{"formula": "Hf2Zr4CN5", "sg": "C2/m, No. 12", "xc": "DFT-r2SCAN", "volume [Å³ per atom]": 12.0}